PBEsol predicts that the (010) surface of Hg2Zn3Se4Te in Imm2 (8.4 Å film) has a surface energy γ of 0.28 J/m2.

PBEsol gives IrO₄W (010) in Cmmm, No. 65 (13.4 Å thin film) a surface energy γ of 1.04 J/m2.

r²SCAN+SOC predicts that BPdPt₂ (100) in Cmcm, No. 63 (6.7 Å thin film) (remark: doubtful: it includes the strain energy of another functional's geometry) has a surface energy γ of 1.60 J/m2.

r²SCAN predicts that Cu₃NiPt₂ (001) in I4₁/amd, No. 141 (5.5 Å thin film) (remark: doubtful: the cells may be in different spin or electronic states, so their differences needn't come from the stated change) has a surface energy γ of 1.82 J/m2.

HSE06 predicts that Ca₂Cu₄GeSi (101̄0) in P3̄m1, No. 164 (10.6 Å thin film) (remark: doubtful: it includes the strain energy of another functional's geometry) has a surface energy γ of 1.22 J/m2.

HSE06 gives Au₃CaSn₃ (010) in P2₁/m, No. 11 (4.7 Å thin film) (remark: doubtful: it includes the strain energy of another functional's geometry) a surface energy γ of 0.56 J/m2.

MACE-MPA-0 (machine-learned potential) predicts that GeNi₂SiTi₂ (010) in Pmc2₁, No. 26 (7.0 Å thin film) has a surface energy γ of 2.15 J/m2.

PBEsol gives the (010) surface of Hf3Ti2C2N3 in Imm2 (6.7 Å film) a surface energy γ of 1.68 J/m2.

HSE06 gives the (100) surface of BaInP in P4/nmm (11.3 Å film) (remark: doubtful: it includes the strain energy of another functional's geometry) a surface energy γ of 0.59 J/m2.

r²SCAN+SOC predicts that Ag₂BPd₆ (111) in Fm3̄m, No. 225 (18.5 Å thin film) (remark: doubtful: it includes the strain energy of another functional's geometry) has a surface energy γ of 1.29 J/m2.

HSEsol gives CoHf₆Pd₂ (010) in Amm2, No. 38 (20.6 Å thin film) (remark: doubtful: it includes the strain energy of another functional's geometry) a surface energy γ of 1.64 J/m2.

TM gives TlSe-type In₀.₅Ga₀.₅Se (100) (12.2 Å thin film) (remark: doubtful: it includes the strain energy of another functional's geometry) a surface energy γ of 0.24 J/m2.

r²SCAN+SOC predicts that half-Heusler AsIrZr (110) in F4̄3m, No. 216 (17.2 Å thin film) (remark: doubtful: it includes the strain energy of another functional's geometry) has a surface energy γ of 1.82 J/m2.

HSE03 predicts that Ga₃NiSn₂Y₃ (101̄0) in P6̄2m, No. 189 (6.2 Å thin film) (remark: doubtful: it includes the strain energy of another functional's geometry) has a surface energy γ of 0.89 J/m2.

HISS predicts that the (110) surface of Cr3CN in Cmcm (10.5 Å film) (remark: doubtful: it includes the strain energy of another functional's geometry) has a surface energy γ of 2.46 J/m2.

mBEEF predicts that GaNSr (100) in P4/nmm, No. 129 (7.5 Å thin film) (remark: doubtful: it includes the strain energy of another functional's geometry) has a surface energy γ of 0.86 J/m2.

r²SCAN gives Au₆RhZr₂ (010) in C2/m, No. 12 (5.8 Å thin film) a surface energy γ of 1.56 J/m2.

vdW-DF3-opt1 predicts that RuV₃ (001) in Cmcm, No. 63 (6.3 Å thin film) (remark: doubtful: it includes the strain energy of another functional's geometry) has a surface energy γ of 3.20 J/m2.

PBEsol predicts that Ga₄Rh (001) in P4̄2₁c, No. 114 (13.0 Å thin film) has a surface energy γ of 1.21 J/m2.

vdW-DF2 gives Mg₃Pd₂RuSn₃ (101̄0) in P6̄2m, No. 189 (6.6 Å thin film) (remark: doubtful: it includes the strain energy of another functional's geometry) a surface energy γ of 0.60 J/m2.

r²SCAN+SOC gives ordered W₀.₅Mo₀.₅Ru₃ (101̄1) in P3̄m1, No. 164 (8.3 Å thin film) (remark: doubtful: it includes the strain energy of another functional's geometry) a surface energy γ of 3.04 J/m2.

HSE06 predicts that the (11-20) surface of La2RhSe in R-3m (4.1 Å film) (remark: doubtful: it includes the strain energy of another functional's geometry) has a surface energy γ of 0.78 J/m2.

PBEsol+SOC predicts that C₂RuU₂ (001) in I4/mmm, No. 139 (18.5 Å thin film) has a surface energy γ of 2.34 J/m2.

PBEsol gives the (110) surface of CaAuBi in F-43m (19.4 Å film) a surface energy γ of 0.75 J/m2.